Computed values

Calculations on Pb2MgSeTe2 (I4/mmm) with LDA yield a cell volume per atom of 29.0 Å^3/atom.

With MACE-MPA-0 (machine-learned potential), we obtain for BaNiCu2 (R3m) an E<sub>f</sub> of -0.03 eV atom⁻¹.

Calculations on Cu<sub>4</sub>P<sub>2</sub>O<sub>9</sub> (#62) with GGA-PBEsol yield a largest atomic spin magnetic moment of 0.552 μB.

Calculations on HfRuGe (P-6m2) with r²SCAN yield a theoretical E<sub>gap</sub> of 0.00 eV.

With GGA-PBEsol, we obtain for CaReF<sub>6</sub> (#148) (-2.4% uniaxial strain along [0001]) (remark: doubtful: the cell may not be fully relaxed) a cell length a of 5.839 Å, a D<sub>calc</sub> of 4.030 g/cm^3 and a strain averaged over the two transverse directions of 2.081 %.

Calculations on Zn<sub>2</sub>BeCd<sub>3</sub>Se<sub>6</sub> (#156) with rSCAN (remark: doubtful: it includes the strain energy of another functional's geometry) yield an E<sub>f</sub> of -0.75 eV atom⁻¹.

With r2SCAN+D3(BJ), we obtain for VMoWReSe<sub>8</sub> (#25) a cell volume per atom of 20.0 Å^3/atom.

With GGA-PBEsol, we obtain for Ta<sub>4</sub>VMn<sub>5</sub> (#123) (+2% biaxial strain in the (001) plane) a DOS near E<sub>F</sub> (about ±0.2 eV) of 0.342 states/eV per atom, an E(ε) − E(0) of 18.07 meV per atom and a mean in-plane stress σ<sub>∥</sub> (positive = tensile) of 10.43 GPa.